Calculated properties

* RbO3Cl in R3m: DFT-PBE calculated energy band gap 5.35 eV
* BaCu2As2 in I4/mmm, tetragonal: SevenNet-0 (machine-learned potential) cell volume per atom 20.9 Å³/atom
* Bi2Sb2S3Se3 in Cm, monoclinic: HSE03 calculated energy band gap 0.60 eV
* Ga5AlN4As2 in P3m1, trigonal, nitrogen-site carbon (site 2 of 4), substituted fraction x = 1/12: BLYP+D3 calculated highest occupied to lowest unoccupied eigenvalue gap 0.000 eV
* Ag in Fm-3m, Cd substituting for Ag, 1 in 27: DFT-PBE (remark: doubtful) substitution energy E_sub -0.34 eV
* YScTaNbO8 in P2, monoclinic: DFT-PBE formation energy -3.15 eV per atom
* BaMn2Sb2 in I4/mmm, tetragonal, neutral interstitial hydrogen, 25-atom host supercell, chemical potentials taken from the elemental phases: DFT (LDA) (remark: doubtful: it includes the strain energy of another functional's geometry) E_f -0.08 eV
* SnTiO4 in I41md: PET-OMAD-S (machine-learned potential) cell volume per atom 11.3 Å³/atom
* B3 BeS(110) surface, 20.7 Å thin film: WC EA 2.27 eV
* ilmenite TiFeO3(0001) surface, 9.2 Å thin film: DFT-r2SCAN E_vac − E_VBM 4.06 eV
* Ta2PdS6 in C2/m, monoclinic, two-dimensional structure, layer count 2: rev-vdW-DF2 cleavage energy 0.46 J m-2
* HfO2, thin film exposing the (001) face, ≈8 Å thick, Hf → V substitution at the outermost Hf sites: DFT (LDA) total magnetic moment per atom 0.13 μB per atom